Simulation summary

crystal  system  method  remark  result
Zr diffusion along the Σ11 (113)[1-10] symmetric tilt grain boundary in fcc Rh  -  PBEsol  the same calculation in r2SCAN missed its lab check  activation energy for diffusion along [1-10] (including any defect formation energy) 2.66 eV; activation energy for diffusion along [33-2] (including any defect formation energy) 3.49 eV; change in diffusion activation energy from bulk to boundary (direction of lowest activation energy) -1.14 eV; lowest grain-boundary diffusion activation energy relative to bulk, including the segregation energy -1.45 eV
volume diffusion of oxygen in iridium  -  r2SCAN+rVV10  the same calculation in r2SCAN missed its lab check  sum of migration energy and any defect formation energy 2.83 eV
B diffusion along the (11-24)[1-100] symmetric tilt grain boundary in hcp Ru  -  PBEsol  the same calculation in r2SCAN missed its lab check  activation energy for diffusion along [1-100] (including any defect formation energy) 2.75 eV; activation energy for diffusion along [22-4-3] (including any defect formation energy) 2.21 eV; change in diffusion activation energy from bulk to boundary (direction of lowest activation energy) 0.40 eV; lowest grain-boundary diffusion activation energy relative to bulk, including the segregation energy -2.12 eV
B diffusion along the Σ5 (001) twist grain boundary in bcc Mo  -  r²SCAN  this method missed its lab check  activation energy for diffusion along [310] (including any defect formation energy) 1.88 eV; activation energy for diffusion along [-130] (including any defect formation energy) 1.88 eV; change in diffusion activation energy from bulk to boundary (direction of lowest activation energy) 0.59 eV; lowest grain-boundary diffusion activation energy relative to bulk, including the segregation energy -2.86 eV
S diffusion along the coincidence interface of Cu(111) with bcc Ta(110)  matched at 14:10 surface cells, rotated by 10.2°, Ta strained by 3.1% and -2.7%  r²SCAN  this method missed its lab check; an idealized interface  activation energy for diffusion along [-101] (including any defect formation energy) 1.79 eV; activation energy for diffusion along [1-21] (including any defect formation energy) 1.79 eV; change in diffusion activation energy from bulk to boundary (direction of lowest activation energy) 0.31 eV; lowest grain-boundary diffusion activation energy relative to bulk, including the segregation energy -1.15 eV
volume diffusion of oxygen in tungsten  -  r²SCAN  this method missed its lab check  sum of migration energy and any defect formation energy 0.17 eV
Al self-diffusion along the coincidence interface of Al(111) with N-terminated TiN(111)  surface cell ratio 13:12, misorientation 16.1°, ε1 = -1.7% and ε2 = -1.7% in TiN  r²SCAN  this method missed its lab check; an idealized interface; the clean interface may be only metastable  activation energy for diffusion along [-101] (including any defect formation energy) 0.92 eV; activation energy for diffusion along [1-21] (including any defect formation energy) 0.92 eV; change in diffusion activation energy from bulk to boundary (direction of lowest activation energy) -0.60 eV
Cu diffusion along the coincidence interface of Ru(0001) with Ti-terminated TiN(111)  matched at 16:13 surface cells, rotated by 13.9°, TiN strained by 0.3% and 0.3%  RPBE  the same calculation in r2SCAN missed its lab check; an idealized interface  activation energy for diffusion along [2-1-10] (including any defect formation energy) 3.64 eV; activation energy for diffusion along [01-10] (including any defect formation energy) 3.64 eV; change in diffusion activation energy from bulk to boundary (direction of lowest activation energy) -0.80 eV; lowest grain-boundary diffusion activation energy relative to bulk, including the segregation energy -1.38 eV
hydrogen grain-boundary diffusion along the CSL Σ5 (310)[001] symmetric tilt boundary in face-centred cubic copper  -  PBEsol  the same calculation in r2SCAN missed its lab check  activation energy for diffusion along [001] (including any defect formation energy) 0.22 eV; activation energy for diffusion along [1-30] (including any defect formation energy) 0.21 eV; change in diffusion activation energy from bulk to boundary (direction of lowest activation energy) -0.20 eV; lowest grain-boundary diffusion activation energy relative to bulk, including the segregation energy -0.41 eV
H diffusion along the symmetrical [1-10] tilt boundary (Σ = 3, (112) boundary plane) in body-centred cubic Nb  -  r²SCAN  this method missed its lab check  activation energy for diffusion along [1-10] (including any defect formation energy) 0.16 eV; activation energy for diffusion along [11-1] (including any defect formation energy) 0.18 eV; change in diffusion activation energy from bulk to boundary (direction of lowest activation energy) 0.01 eV; lowest grain-boundary diffusion activation energy relative to bulk, including the segregation energy 0.04 eV
Zr diffusion along the coincidence interface of Cu(111) with Ta-terminated WC-type TaN(0001)  matched at 4:3 surface cells, rotated by 30°, TaN strained by -0.6% and -0.6%  RPBE  the same calculation in r2SCAN missed its lab check; an idealized interface  activation energy for diffusion along [-101] (including any defect formation energy) 0.79 eV; activation energy for diffusion along [1-21] (including any defect formation energy) 0.79 eV; change in diffusion activation energy from bulk to boundary (direction of lowest activation energy) -0.59 eV; lowest grain-boundary diffusion activation energy relative to bulk, including the segregation energy -0.97 eV
O diffusion along the coincidence interface of Mo(110) with Si-terminated 3C-SiC(111)  matched at 6:5 surface cells, rotated by 19.5°, SiC strained by 2.3% and 0.2%  r²SCAN  this method missed its lab check; an idealized interface  activation energy for diffusion along [-111] (including any defect formation energy) 1.68 eV; activation energy for diffusion along [1-12] (including any defect formation energy) 1.83 eV
grain boundary diffusion of Ti along the Σ3(112)[1-10] symmetric tilt boundary of fcc Al  -  PBEsol  the same calculation in r2SCAN missed its lab check  activation energy for diffusion along [1-10] (including any defect formation energy) 1.59 eV; activation energy for diffusion along [11-1] (including any defect formation energy) 1.88 eV; change in diffusion activation energy from bulk to boundary (direction of lowest activation energy) -0.67 eV; lowest grain-boundary diffusion activation energy relative to bulk, including the segregation energy -0.76 eV
H diffusion along the coincidence interface of Ru(0001) with Al-terminated α-Al2O3(0001)  surface cell ratio 3:1, misorientation 30°, ε1 = -1.6% and ε2 = -1.6% in Al2O3  PBEsol  the same calculation in r2SCAN missed its lab check; an idealized interface; some host atoms leave their sites in the lowest form; the cell's two interfaces act on each other across the thin layer  activation energy for diffusion along [2-1-10] (including any defect formation energy) 0.45 eV; activation energy for diffusion along [01-10] (including any defect formation energy) 0.45 eV
Au transport along the coincidence interface of Rh(111) with SiO2(0001) (α-quartz, O-terminated)  surface cell ratio 13:4, misorientation 13.9°, ε1 = -1.5% and ε2 = -1.5% in SiO2  RPBE  the same calculation in r2SCAN missed its lab check; an idealized interface  activation energy for diffusion along [-101] (including any defect formation energy) 2.43 eV; activation energy for diffusion along [1-21] (including any defect formation energy) 2.43 eV; change in diffusion activation energy from bulk to boundary (direction of lowest activation energy) -0.77 eV; lowest grain-boundary diffusion activation energy relative to bulk, including the segregation energy -1.61 eV
Ti diffusion along the coincidence interface of Ru(0001) with Si-terminated 3C-SiC(111)  surface cell ratio 4:3, misorientation 30°, ε1 = 1.4% and ε2 = 1.4% in SiC  r²SCAN  this method missed its lab check; an idealized interface  activation energy for diffusion along [2-1-10] (including any defect formation energy) 4.59 eV; activation energy for diffusion along [01-10] (including any defect formation energy) 4.59 eV; change in diffusion activation energy from bulk to boundary (direction of lowest activation energy) -0.47 eV; lowest grain-boundary diffusion activation energy relative to bulk, including the segregation energy -1.43 eV